With scalar-relativistic r²SCAN, we obtain for an isolated system of one neutral krypton atom and one neutral tantalum atom (unrestricted formalism, lowest electronic state obtained) a net number of unpaired electrons at 0.35 Å of 1, a net number of unpaired electrons at 0.4 Å of 1, a net number of unpaired electrons at 0.45 Å of 3, a net number of unpaired electrons at 0.5 Å of 1, a net number of unpaired electrons at 0.6 Å of 1 and a net number of unpaired electrons at 0.7 Å of 1. Calculations on an isolated pair of neutral B and Si atoms (lowest electronic state found, spin-unrestricted) with scalar-relativistic r²SCAN yield a net number of unpaired electrons at 1.5 Å of 3 and a net number of unpaired electrons at 1.6 Å of 3. With scalar-relativistic r²SCAN, we obtain for an isolated system of one neutral helium atom and one neutral vanadium atom (unrestricted formalism, lowest electronic state obtained) a net number of unpaired electrons at 0.7 Å of 3, a net number of unpaired electrons at 0.8 Å of 3, a net number of unpaired electrons at 0.9 Å of 3, a net number of unpaired electrons at 1 Å of 3, a net number of unpaired electrons at 1.1 Å of 5 and a net number of unpaired electrons at 1.2 Å of 5. With scalar-relativistic MP2, we obtain for an isolated system of one neutral titanium atom and one neutral indium atom (unrestricted formalism, lowest electronic state obtained) (remark: unlike r2SCAN's) a net number of unpaired electrons at 0.6 Å of 1 and a net number of unpaired electrons at 1.8 Å of 5.